Computed values

1. CuZn(OH)4 (P1): r²SCAN+rVV10 density 3.95 g/cm³, energy above competing phases 40 meV/atom, cohesive energy 3.75 eV/atom
2. CsTl₄F₅ (cesium thallium fluoride) (I4/mmm, #139): DFT-PBE density 6.93 g/cm³, energy above competing phases 31 meV/atom, cohesive energy 3.33 eV/atom
3. EuY₂O₄ (europium yttrium oxide) (Cmcm, #63): DFT-r2SCAN density 6.38 g/cm³, energy above competing phases 41 meV/atom, cohesive energy 6.70 eV/atom
4. Yb₅Si₃C (P6₃/mcm, #193): DFT-r2SCAN density 8.27 g/cm³, energy above competing phases 138 meV/atom, cohesive energy 4.01 eV/atom, states at Fermi level 1.34 per eV per atom
5. Co2O3 (C2/m): r²SCAN+U+rVV10 density 5.29 g/cm³, energy above competing phases 291 meV/atom; vs experimental value: Co2O3 (phase not stated): density = 5.18 g/cm³ (288 to 298 K)
6. Cs2AgBSe4 (P-1): r²SCAN+rVV10 density 4.63 g/cm³, energy above competing phases 52 meV/atom, cohesive energy 3.45 eV/atom
7. PtGeF6 (R-3): DFT-r2SCAN density 6.23 g/cm³, energy above competing phases 50 meV/atom, cohesive energy 3.83 eV/atom
8. BaGdAuSe₃ (barium gadolinium gold selenide) (Cmcm, #63): DFT-PBE density 7.31 g/cm³, energy above competing phases 7 meV/atom, cohesive energy 4.28 eV/atom
9. BaP2 (P21/c): r²SCAN+rVV10 density 4.14 g/cm³, energy above competing phases -5 meV/atom, cohesive energy 4.12 eV/atom
10. Sr₇V₂H₂O₉ (Immm, #71): DFT-r2SCAN density 5.00 g/cm³, energy above competing phases 7 meV/atom, cohesive energy 5.24 eV/atom
11. AgCuCl4 (P-1): r²SCAN+D4 density 3.87 g/cm³, energy above competing phases 18 meV/atom
12. KSnSb (potassium tin antimonide) (P6₃mc, #186): DFT-PBE density 4.09 g/cm³, energy above competing phases -39 meV/atom, cohesive energy 2.59 eV/atom
13. CsGaO₂ (cesium gallium oxide) (I4̄2d, #122): r²SCAN+U density 5.48 g/cm³
14. KMg₂PS (P3m1, #156): DFT-r2SCAN density 2.05 g/cm³, energy above competing phases 5 meV/atom
15. iron cyanamide (R3̄m, #166): DFT-PBE density 3.88 g/cm³, energy above competing phases 297 meV/atom, cohesive energy 5.60 eV/atom, states at Fermi level 0.44 per eV per atom
16. Cu2CdO4 (Fd-3m): r²SCAN+rVV10 density 6.47 g/cm³, energy above competing phases 97 meV/atom, cohesive energy 3.82 eV/atom
17. Sc3Si (Cmcm): DFT-PBE density 3.10 g/cm³, cohesive energy 4.68 eV/atom, states at Fermi level 0.88 per eV per atom
18. KTl₃CuCl₅ (potassium thallium copper chloride) (P4̄m2, #115): r²SCAN+rVV10 density 5.86 g/cm³, cohesive energy 3.17 eV/atom
19. Cu₂SiSe₃ (Cc, #9): r²SCAN+D3 density 5.35 g/cm³, energy above competing phases 17 meV/atom; vs experimental value: density = 5.15 g/cm³ (β, monoclinic)
20. Co2FeS4 (Fd-3m), no spin: DFT-PBE density 5.00 g/cm³, cohesive energy 4.30 eV/atom, states at Fermi level 0.63 per eV per atom
21. LiEuAs (lithium europium arsenide) (P6₃/mmc, #194): r²SCAN+rVV10 density 5.93 g/cm³, energy above competing phases 8 meV/atom, cohesive energy 3.57 eV/atom, states at Fermi level 0.19 per eV per atom
22. Ba₂Sr₂BiBr₅ (barium strontium bismuth bromide) (Immm, #71): r²SCAN+rVV10 density 4.57 g/cm³, energy above competing phases 55 meV/atom, cohesive energy 3.97 eV/atom
23. MgCr2O7 (C2): DFT-r2SCAN density 2.89 g/cm³, energy above competing phases 6 meV/atom, cohesive energy 4.89 eV/atom
24. VAs (P63/mmc): DFT-PBEsol density 7.16 g/cm³, states at Fermi level 0.67 per eV per atom; vs experimental value: VAs (Pnma): density = 6.28 g/cm³